{"compound": "Mg3NbO8Sb", "space_group": "R3m", "method": "SevenNet-l3i5 (machine-learned potential)", "bulk modulus B_0 [GPa]": 105}